{"compound": "Li2UBr6", "space_group": "C2/m, #12", "method": "r2SCAN+U", "energy separation between the spin-up and spin-down valence band maxima [eV]": 0.54, "absolute difference between majority- and minority-spin CBM energies [eV]": 1.01}
{"compound": "Tutton salt K2Co(SeO4)2·6H2O", "method": "r2SCAN+U", "energy separation between the spin-up and spin-down valence band maxima [eV]": 0.28, "absolute difference between majority- and minority-spin CBM energies [eV]": 0.02}
{"compound": "Cs3Eu2Cl9", "space_group": "P-3m1, #164", "method": "r2SCAN+rVV10", "energy separation between the spin-up and spin-down valence band maxima [eV]": 0.27, "absolute difference between majority- and minority-spin CBM energies [eV]": 4.04}
{"compound": "TiVSe2I2", "space_group": "Imm2", "method": "r2SCAN+rVV10", "energy separation between the spin-up and spin-down valence band maxima [eV]": 0.78, "absolute difference between majority- and minority-spin CBM energies [eV]": 0.34}
{"compound": "Ba2MnV2O8(OH)", "space_group": "P2_1/m, #11", "method": "r2SCAN+U", "energy separation between the spin-up and spin-down valence band maxima [eV]": 1.03, "absolute difference between majority- and minority-spin CBM energies [eV]": 1.52}
{"compound": "In2UBr6", "space_group": "P2_1/c, #14", "method": "r2SCAN+U", "energy separation between the spin-up and spin-down valence band maxima [eV]": 0.04, "absolute difference between majority- and minority-spin CBM energies [eV]": 0.95}
{"compound": "TaCoRuSn", "space_group": "F-43m, #216", "method": "r2SCAN", "energy separation between the spin-up and spin-down valence band maxima [eV]": 0.26, "absolute difference between majority- and minority-spin CBM energies [eV]": 0.09}
{"compound": "CoFe3V2(PO4)6", "space_group": "P1, #1", "method": "r2SCAN+U", "energy separation between the spin-up and spin-down valence band maxima [eV]": 0.02, "absolute difference between majority- and minority-spin CBM energies [eV]": 0.59}
{"compound": "TiVCoAl", "space_group": "F-43m, #216", "method": "r2SCAN", "energy separation between the spin-up and spin-down valence band maxima [eV]": 0.39, "absolute difference between majority- and minority-spin CBM energies [eV]": 0.03}
{"compound": "C12H22Cl2CoN2O12", "space_group": "P-1, #2", "method": "r2SCAN+U+rVV10", "energy separation between the spin-up and spin-down valence band maxima [eV]": 0.15, "absolute difference between majority- and minority-spin CBM energies [eV]": 0.00}
{"compound": "Gd3CmZr4O14", "space_group": "R-3m, #166", "method": "r2SCAN", "energy separation between the spin-up and spin-down valence band maxima [eV]": 0.71, "absolute difference between majority- and minority-spin CBM energies [eV]": 0.04}
{"compound": "CaCeReH6", "space_group": "F-43m", "method": "r2SCAN", "energy separation between the spin-up and spin-down valence band maxima [eV]": 0.95, "absolute difference between majority- and minority-spin CBM energies [eV]": 0.29}
{"compound": "C12H20Ca2CuN6O22", "space_group": "P-1, #2", "method": "r2SCAN+U+rVV10", "energy separation between the spin-up and spin-down valence band maxima [eV]": 0.24, "absolute difference between majority- and minority-spin CBM energies [eV]": 0.28}
{"compound": "Ba2ThUS6", "space_group": "P2_1/c, #14", "method": "r2SCAN+rVV10", "energy separation between the spin-up and spin-down valence band maxima [eV]": 1.40, "absolute difference between majority- and minority-spin CBM energies [eV]": 0.75}
{"compound": "CsRh(HF2)F4", "space_group": "P-1, #2", "method": "r2SCAN", "energy separation between the spin-up and spin-down valence band maxima [eV]": 0.26, "absolute difference between majority- and minority-spin CBM energies [eV]": 1.43}
{"compound": "Cs3VBr6", "space_group": "R-3c, #167", "method": "r2SCAN+U+rVV10", "energy separation between the spin-up and spin-down valence band maxima [eV]": 0.30, "absolute difference between majority- and minority-spin CBM energies [eV]": 1.24}
{"compound": "NaGd3Ti2Sb2O14", "space_group": "C2/m, #12", "method": "r2SCAN", "energy separation between the spin-up and spin-down valence band maxima [eV]": 0.20, "absolute difference between majority- and minority-spin CBM energies [eV]": 0.00}
{"compound": "MgMnF6", "space_group": "R-3", "method": "r2SCAN+U", "energy separation between the spin-up and spin-down valence band maxima [eV]": 0.46, "absolute difference between majority- and minority-spin CBM energies [eV]": 0.79}
{"compound": "Li3V2(PO4)3", "space_group": "P2_1/c, #14", "method": "r2SCAN+U", "energy separation between the spin-up and spin-down valence band maxima [eV]": 1.83, "absolute difference between majority- and minority-spin CBM energies [eV]": 1.28}
{"compound": "Y14Ge4O29F5", "space_group": "P1", "method": "r2SCAN", "energy separation between the spin-up and spin-down valence band maxima [eV]": 0.23, "absolute difference between majority- and minority-spin CBM energies [eV]": 4.09}
{"compound": "KCeIn2Br6", "space_group": "R3, #146", "method": "r2SCAN+U", "energy separation between the spin-up and spin-down valence band maxima [eV]": 0.24, "absolute difference between majority- and minority-spin CBM energies [eV]": 0.85}
{"compound": "Li2CeAcSe4", "space_group": "P2/m, #10", "method": "r2SCAN+rVV10", "energy separation between the spin-up and spin-down valence band maxima [eV]": 1.25, "absolute difference between majority- and minority-spin CBM energies [eV]": 0.11}
{"compound": "jarosite-type RbFe3(SeO4)2(OH)6", "method": "r2SCAN+U", "energy separation between the spin-up and spin-down valence band maxima [eV]": 0.51, "absolute difference between majority- and minority-spin CBM energies [eV]": 0.14}
{"compound": "Cu3RhF9", "space_group": "Cc, #9", "method": "r2SCAN+U", "energy separation between the spin-up and spin-down valence band maxima [eV]": 0.03, "absolute difference between majority- and minority-spin CBM energies [eV]": 0.10}